DFT results

Within PBEsol, polar o-Hf₀.₅Zr₀.₅O₂ with 12.5% of the cations replaced by Ce ((111) epitaxial film, -2% biaxial strain, alloy modeled by one Hf₁₄Zr₁₄Ce₄O₆₄ SQS) (remark: not checked against measurements) is found to have a computed band gap (counting any defect levels) of 2.10 eV.
polar o-ZrO₂ with 6.25% of the cations replaced by Er and 1.56% of the O sites left vacant as compensation ((111) epitaxial film, -2% biaxial strain, alloy modeled by one Zr₃₀Er₂O₆₃ SQS) was studied in PBEsol (remark: not checked against measurements; 4f levels left out), where its computed band gap (counting any defect levels) equals 3.29 eV.
Within HSE06 on r2SCAN+rVV10 geometries, B-doped wurtzite Al₀.₇₅Sc₀.₂₅N with B on 8.33% of cation sites ((0001)-oriented film at 0% biaxial strain, single Al₃₂Sc₁₂B₄N₄₈ special quasirandom structure, lowest unconstrained polarization-switching path found for 48 formula units) is found to have a computed band gap (at the transition state) of 3.82 eV.
orthorhombic Pbca (antipolar) ZrO₂ doped with V at a 12.5% cation-site fraction, charge balanced by cation vacancies at a 3.12% cation-site fraction (cell and ions relaxed to zero stress, single Zr₂₇V₄O₆₄ SQS cell) was studied in HSE06 on r2SCAN+rVV10 geometries (remark: not checked against measurements), where its computed band gap (counting any defect levels) equals 3.14 eV.
Within HSE06 on r2SCAN+rVV10 geometries, polar o-Hf₀.₅Zr₀.₅O₂ with 6.25% of the cations replaced by La and 1.56% of the O sites left vacant as compensation (0 GPa, one Hf₁₅Zr₁₅La₂O₆₃ quasirandom supercell, lowest of the unconstrained ferroelectric switching paths found, 32 formula units) is found to have a computed band gap (at the transition state) of 5.20 eV.
Y-doped wurtzite AlN with Y on 16.7% of cation sites ((0001) epitaxial film, -2% biaxial strain, alloy modeled by one Al₄₀Y₈N₄₈ SQS) was studied in PBEsol (remark: the same calculation in HSE06 missed its lab check), where its computed band gap (counting any defect levels) equals 3.30 eV.
Within HSE06 on r2SCAN+rVV10 geometries, antipolar orthorhombic (Pbca) Hf0.5Zr0.5O2 with Ge on 6.25% of the cation sites (clamped to the polar phase's (111) plane at +1% biaxial strain, in its own lowest orientation, one quasi-random Hf15Zr15Ge2O64 cell) (remark: not checked against measurements) is found to have a computed band gap (counting any defect levels) of 4.95 eV.
polar o-Hf₀.₅Zr₀.₅O₂ with 3.12% of the cations replaced by Ca and 1.56% of the O sites left vacant as compensation ((001) thin film, in-plane biaxial strain -2%, one Zr₁₆Hf₁₅CaO₆₃ quasirandom supercell, homogeneous ferroelectric switching with the path passing through the tetragonal polymorph) was studied in HSE06 on r2SCAN+rVV10 geometries, where its computed band gap (at the transition state) equals 5.50 eV.
Gd-doped wurtzite Ga₀.₇₅Sc₀.₂₅N with Gd on 8.33% of cation sites (cell and ions relaxed to zero stress, single Ga₃₂Sc₁₂Gd₄N₄₈ SQS cell) was studied in HSE06 (remark: this method missed its lab check; 4f levels left out), where its computed band gap (counting any defect levels) equals 3.45 eV.
monoclinic (P21/c) Hf0.5Zr0.5O2 with Ga on 12.5% of the cation sites and compensating vacancies on 3.12% of the O sites (clamped to the polar phase's (111) plane at +2% biaxial strain, in its own lowest orientation, one quasi-random Hf14Zr14Ga4O62 cell) was studied in PBEsol (remark: not checked against measurements), where its computed band gap (counting any defect levels) equals 3.60 eV.
defective monoclinic Hf₀.₅Zr₀.₅O₂ (P21/c) containing non-charge-compensated O vacancies, 1.56% of O sites (lattice-matched to the polar phase's (111) plane under +2% biaxial strain, own minimum-energy orientation, cation disorder from a single Hf₁₆Zr₁₆O₆₃ SQS) was studied in r2SCAN+rVV10 (remark: not checked against measurements), where its computed band gap (counting any defect levels) equals 1.88 eV.
Within DD-PBE0 on r2SCAN+rVV10 geometries, the anatase phase of TiO₂ ((001) epilayer with -3% biaxial strain, sp. gr. I41/amd) (remark: not checked against measurements) is found to have a computed band gap of 3.85 eV.